Calculated properties

Within r2SCAN meta-GGA, ZrAgAuZn in F-43m is found to have a reflectance at 450 nm of 51 %, a reflectance at 550 nm of 47 %, a reflectance at 633 nm of 48 % and a reflectance at 650 nm of 50 %.
Within r2SCAN+rVV10, BaCa3Br8 in R-3m is found to have a distance between the nearest calcium and bromine atoms of 2.89 Å and a distance between the nearest barium and bromine atoms of 3.17 Å.
Within HSE06 hybrid DFT, Rb2Li3Br5 in C2/m is found to have a calculated minimum direct band gap of 5.71 eV, a calculated band gap including spin-orbit coupling of 5.59 eV and a calculated Eg^dir (with SOC) of 5.59 eV.
CuScZrS4 in Imma, no. 74 was studied in r2SCAN meta-GGA, where its dE_g/dP equals -31.2 meV/GPa, its calculated band gap volume deformation potential equals 2.65 eV, its calculated derivative of the smallest direct gap with respect to ln V equals 2.65 eV and its bulk modulus B equals 84.9 GPa.
C28H24N8O10Zn in P-1, no. 2 was studied in r2SCAN+rVV10, where its electric field gradient Vzz at Zn equals -2.98 ×10²¹ V/m², its asymmetry parameter η of the Zn EFG tensor equals 0.41, its magnitude of e²qQ/h at the Zn site equals 8.78 MHz and its highest Zn NQR frequency equals 2.55 MHz.
MoRh2Pt in Amm2 was studied in r2SCAN meta-GGA, where its Mo 4d PDOS per atom integrated over occupied states equals 5.1, its Mo 4d-band center vs. EF (occupied states) equals -3.46 eV, its Rh 4d PDOS per atom integrated over occupied states equals 8.2, its Rh 4d-band center vs. EF (occupied states) equals -3.28 eV, its Pt 5d PDOS per atom integrated over occupied states equals 8.8 and its Pt 5d-band center vs. EF (occupied states) equals -4.44 eV.
Within r2SCAN+rVV10, BiXeF7 in P21/c is found to have an average Bader charge of Bi of 3.00 e, an average Bader charge of Xe of 1.32 e and an average Bader charge of F of -0.62 e.
MgGaAlGe in Pm, no. 6 was studied in r2SCAN meta-GGA, where its Ge 4s PDOS per atom integrated over occupied states equals 1.6, its Ge 4s-band center vs. EF (occupied states) equals -8.31 eV, its Ge 4p PDOS per atom integrated over occupied states equals 3.2 and its Ge 4p-band center vs. EF (occupied states) equals -3.18 eV.
Within r2SCAN meta-GGA, Mg2Ga6Sn in Imm2, no. 44 is found to have a modulus of elasticity in shear of 22.0 GPa, a Young's modulus (Y) of 58.3 GPa, a ν of 0.33, a ρ_calc of 5.41 g cm⁻³, a bulk modulus B of 55.3 GPa and a universal anisotropy index (5G_V/GR + KV/KR − 6) of 0.65.
LaMoFe11 in Imm2, no. 44 was studied in r2SCAN meta-GGA, where its μ0M equals 1.72 T and its spin polarization at the Fermi level equals -8 %.
Gd2US5 in Pnma was studied in r2SCAN meta-GGA, where its S 3p PDOS per atom integrated over occupied states equals 4.6 and its DOS-weighted average of E − E_VBM over occupied S 3p states equals -3.32 eV.
Within r2SCAN meta-GGA, NbNiRu in Amm2, no. 38 is found to have an ε2 at 0.5 eV excluding the intraband (Drude) term of 60, an ε2 at 0.75 eV excluding the intraband (Drude) term of 65, an ε2 at 1 eV excluding the intraband (Drude) term of 58, an ε2 at 1.25 eV excluding the intraband (Drude) term of 53, an ε2 at 1.5 eV excluding the intraband (Drude) term of 48 and an ε2 at 2 eV excluding the intraband (Drude) term of 41.
Within r2SCAN meta-GGA, Y3O3S in R-3, no. 148 is found to have a number of interstitial electrons per formula unit of 0.31.
TiPt12Ga3 in P4/mmm, no. 123 was studied in r2SCAN meta-GGA, where its ε2 at 3 eV excluding the intraband (Drude) term equals 21 and its ε2 at 5 eV excluding the intraband (Drude) term equals 6.5.
Yb7Au3 in P63mc was studied in r2SCAN meta-GGA, where its average Bader volume of Yb equals 23.8 Å³ and its average Bader volume of Au equals 39.1 Å³.
Cs2Sb4O11 in C2/m, no. 12 was studied in r2SCAN meta-GGA, where its energy offset between the first and second valence bands equals 0.00 eV.